DFT results

Q: What does r2SCAN+rVV10 give for KAuS2 [Pmmm]?
A: The volume is 25.3 Å³/atom.

Task: estimate the r2SCAN result for Y3C4H2 [Cmmm, no. 65].
Answer: volume 11.9 Å³/atom